[r2SCAN ΔSCF on r2SCAN+rVV10 geometries] α-Al2O3 with a hydroxylated (0001) facet carrying terminal OH at 5.1 nm⁻² and bridged OH at 5.1 nm⁻², C atom (bonded to 3 H and C) of intact adsorbed EtOH, surface coverage 0.73 nm⁻² (remark: not checked against measurements; a bond of the surface opens): core-level C 1s binding-energy shift (relative to C bonded to 3 H and C in gaseous EtOH) = 0.63 eV, initial-state part of the C 1s shift (relative to C bonded to 3 H and C in gaseous EtOH) = 1.72 eV, final-state (screening) part of the C 1s shift (relative to C bonded to 3 H and C in gaseous EtOH) = -1.09 eV